First-principles data

[isotropic Eliashberg theory in PBEsol] D0a Ni3Nb: isotropic Migdal–Eliashberg critical temperature = 0.0 K